Computed values

Sc3YGaN5 in Imm2 was studied in rMS-RPBEl (remark: doubtful: the cell isn't fully relaxed), where its electron effective mass m* equals 0.30 m0.
Within r2SCAN meta-GGA, CdSc4P4Se in R3m is found to have an electron effective mass m* of 3.07 m0.
Cd2SeS in Pmc21 was studied in r2SCAN meta-GGA, where its electron effective mass m* equals 0.12 m0.
Within MS2, tristrontium tungstate (Sr3WO6) in C2/m is found to have an electron effective mass m* of 0.95 m0.
potassium chloroaurate (KAuCl4) in P21/c (+2.4% uniaxial deformation along [010]) was studied in r2SCAN meta-GGA, where its electron effective mass m* equals 0.96 m0.
CdInBr3 in Pnma was studied in r²SCAN+rVV10, where its electron effective mass m* equals 0.70 m0.
LiTaO3 in Cmmm was studied in N12-SX, where its electron effective mass m* equals 0.53 m0.
Within TASK, CS14 in R-3m (at 1.5 GPa) (remark: doubtful) is found to have an electron effective mass m* of 1.71 m0.